rVV10 predicts that Sn substituting for Se (site 2 of 3) in ZrSe3 in P21/m (1 in 24) has a substitution energy E_sub of 0.36 eV.

r²SCAN gives TlIO4 in I41/a, tetragonal a cell parameter a of 5.906 Å and a c of 12.68 Å.

PET-MAD-S 1.6 (machine-learned potential) predicts that Ra2TeH2 in I4/mmm, tetragonal has a lowest zone-center optical phonon frequency (negative if imaginary) of 54.26 cm-1.

r2SCAN+SOC gives AuAl in Pnma a density of states N(E) averaged over approximately EF ± 0.2 eV of 0.212 states/eV per atom.